DFT results

Formula; System; Functional; Remark; Result
anatase polymorph of TiO2 with 1 O-site vacancy and substitution of 1 Ti by Zn per 12 formula units; energetically most favorable arrangement found, stress-free monoclinic cell (Cm); r2SCAN+rVV10; not checked against measurements; "average distance from Ti to its bonded neighbors 1.928 Å; shortest bond distance involving titanium 1.776 Å; effective coordination number of Ti 5.6; maximum displacement d_max of Ti from its ideal site 0.25 Å; average distance from Zn to its bonded neighbors 1.985 Å; shortest bond distance involving zinc 1.896 Å"
α-PbO2-type polymorph of TiO2 with 2 Al-for-Ti and 2 Cl-for-O substitutions in 8 f.u.; lowest-energy configuration in the search, zero-stress geometry, symmetry P-1; r2SCAN+rVV10; "not checked against measurements; the α-PbO2-type cell is partly reconstructed; the α-PbO2-type cell's phonons weren't tested"; "average distance from Ti to its bonded neighbors 1.919 Å; effective coordination number of Ti 4.7; average distance from Al to its bonded neighbors 1.876 Å; effective coordination number of Al 5.1"
Si-doped anatase TiO2 (2 Si replacing Ti per 8 f.u.); one SQS supercell relaxed to zero stress, C2/m symmetry; r2SCAN+rVV10; not checked against measurements; "average distance from Ti to its bonded neighbors 1.936 Å; shortest bond distance involving titanium 1.905 Å; effective coordination number of Ti 5.9; maximum displacement d_max of Ti from its ideal site 0.08 Å; average distance from Si to its bonded neighbors 1.799 Å; shortest bond distance involving silicon 1.791 Å"
rutile-based superlattice of TiO2 and GeO2 layered parallel to the (101) plane; layers alternately 2 and 1 cation planes thick, unstressed cell, SG P21/c; r2SCAN+rVV10; not checked against measurements; "average distance from Ti to its bonded neighbors 1.943 Å; shortest bond distance involving titanium 1.861 Å; effective coordination number of Ti 5.8; maximum displacement d_max of Ti from its ideal site 0.14 Å; average distance from Ge to its bonded neighbors 1.900 Å; shortest bond distance involving germanium 1.870 Å"
TiO2 (rutile phase, 8-f.u. supercell, 5 Ti replaced with Zr); one quasi-random cell, stress-free, space group Imm2; r2SCAN+rVV10; not checked against measurements; "average distance from Ti to its bonded neighbors 1.957 Å; shortest bond distance involving titanium 1.859 Å; effective coordination number of Ti 5.5; maximum displacement d_max of Ti from its ideal site 0.18 Å; average distance from Zr to its bonded neighbors 2.090 Å; shortest bond distance involving zirconium 2.058 Å"
α-PbO2-type (TiO2)_16 cell with 1 Ti → Si; cell and ions fully relaxed at 0 GPa, C2; r2SCAN+rVV10; "not checked against measurements; the α-PbO2-type cell's phonons weren't tested"; "average distance from Ti to its bonded neighbors 1.940 Å; effective coordination number of Ti 5.6; average distance from Si to its bonded neighbors 1.808 Å; effective coordination number of Si 5.9"
rutile TiO2 with 2 Ti replaced by Sc and 1 by W in a supercell of 8 formula units; stress-free Imm2 phase, lowest-energy configuration sampled; r2SCAN+rVV10; not checked against measurements; "average distance from Ti to its bonded neighbors 1.945 Å; shortest bond distance involving titanium 1.829 Å; effective coordination number of Ti 5.6; maximum displacement d_max of Ti from its ideal site 0.19 Å; average distance from Sc to its bonded neighbors 2.081 Å; shortest bond distance involving scandium 2.032 Å"
(La + F)-doped rutile TiO2 (8-f.u. cell, 2 Ti replaced with La, 2 O replaced with F); most stable configuration found, fully relaxed cell, P1 symmetry; r2SCAN+rVV10; "not checked against measurements; the rutile cell is partly reconstructed"; "average distance from Ti to its bonded neighbors 1.922 Å; shortest bond distance involving titanium 1.762 Å; effective coordination number of Ti 5.2; maximum displacement d_max of Ti from its ideal site 0.80 Å; average distance from La to its bonded neighbors 2.366 Å; shortest bond distance involving lanthanum 2.287 Å"